First-principles data

DFT-PBEsol gives the Co1 Cu1 (001) surface (No. 10) (12.1-Å-thick slab) a mean nearest-neighbor separation of 2.406 angstrom, a film thickness (nucleus to nucleus) of 10.26 angstrom and a shortest interatomic contact of 2.363 angstrom.

DFT-PBEsol predicts that the As2 Ga2 In1 P1 (100) surface (No. 44) (6.1-Å-thick slab) has a mean nearest-neighbor separation of 2.441 angstrom, a film thickness (nucleus to nucleus) of 4.709 angstrom and a shortest interatomic contact of 2.354 angstrom.

PBE+D3(BJ) predicts that a free-standing 2D crystal of Sb2 Se2 Te1 (No. 166) (3-layer stack) has a mean nearest-neighbor separation of 2.873 angstrom, a vertical distance between the top and bottom atoms of 26.27 angstrom and a mean spacing of neighbouring layers of 9.568 angstrom.

rev-vdW-DF2 predicts that a free-standing 2D crystal of Ge1 Sb2 Te4 (No. 160) (1 ML) has a mean nearest-neighbor separation of 2.979 angstrom, a vertical distance between the top and bottom atoms of 11.14 angstrom and a lattice parameter along the a axis of 4.235 angstrom.

PBE+D3(BJ) gives a free-standing 2D crystal of Pt1 Se1 Te1 (No. 156) (2-layer stack) a mean nearest-neighbor separation of 2.601 angstrom, a vertical distance between the top and bottom atoms of 7.709 angstrom and a mean spacing of neighbouring layers of 5.004 angstrom.

DFT-PBE predicts that the ordered LiCl0.75Br0.25 (11-20) surface (No. 166) (9.3-Å-thick slab) has a mean nearest-neighbor separation of 2.469 angstrom, a film thickness (nucleus to nucleus) of 7.994 angstrom and a shortest interatomic contact of 2.367 angstrom.

DFT-PBEsol gives the C1 Hf2 N1 (10-10) surface (No. 164) (5.5-Å-thick slab) a mean nearest-neighbor separation of 2.186 angstrom, a film thickness (nucleus to nucleus) of 4.102 angstrom and a shortest interatomic contact of 2.162 angstrom.

PBE+D3(BJ) gives a sheet of NbSSe (P63mc) (4 layers) a mean nearest-neighbor separation of 2.507 angstrom, a vertical distance between the top and bottom atoms of 21.74 angstrom and a mean spacing of neighbouring layers of 6.163 angstrom.

DFT (LDA) gives the In1 Sb1 (110) surface (9.1-Å-thick slab) a mean nearest-neighbor separation of 2.782 angstrom, a film thickness (nucleus to nucleus) of 7.459 angstrom and a shortest interatomic contact of 2.770 angstrom.

DFT-PBE gives the (110) surface of zinc-blende AlP (F-43m) (9.7 Å film) a mean nearest-neighbor separation of 2.358 angstrom, a film thickness (nucleus to nucleus) of 8.150 angstrom and a shortest interatomic contact of 2.333 angstrom.

DFT-PBEsol predicts that a (100)-cut slab of N1 Ta1 Zr1 (thickness ~8 Å, Nb replacing the outermost Zr atoms) has a mean nearest-neighbor separation of 2.114 angstrom, a vertical distance between the top and bottom atoms of 6.128 angstrom and a nearest-neighbour separation between a substitutional atom and the host film of 2.008 angstrom.

DFT-PBEsol predicts that the Cu3 In2 O6 Sc1 (010) surface (No. 12) (4.9-Å-thick slab) has a mean nearest-neighbor separation of 1.868 angstrom, a film thickness (nucleus to nucleus) of 3.111 angstrom and a shortest interatomic contact of 1.778 angstrom.

DFT-PBEsol predicts that the Co1 Fe1 Ni1 (010) surface (No. 44) (5.3-Å-thick slab) has a mean nearest-neighbor separation of 2.435 angstrom, a film thickness (nucleus to nucleus) of 3.480 angstrom and a shortest interatomic contact of 2.426 angstrom.

DFT-PBEsol gives the γ-CuTi-type TiAg (110) surface (4.1-Å-thick slab) a mean nearest-neighbor separation of 2.724 angstrom, a film thickness (nucleus to nucleus) of 1.989 angstrom and a shortest interatomic contact of 2.664 angstrom.

DFT-PBE predicts that the Ga1 Se1 (10-10) surface (No. 194) (6.5-Å-thick slab) has a mean nearest-neighbor separation of 2.692 angstrom, a film thickness (nucleus to nucleus) of 5.221 angstrom and a shortest interatomic contact of 2.681 angstrom.

DFT-PBE predicts that a (100) film of WMoSi4 (about 8 Å thick ({001} on the underlying tetragonal axes), with Ge for the outermost Si) has a mean nearest-neighbor separation of 2.623 angstrom, a vertical distance between the top and bottom atoms of 6.789 angstrom and a nearest-neighbour separation between a substitutional atom and the host film of 2.706 angstrom.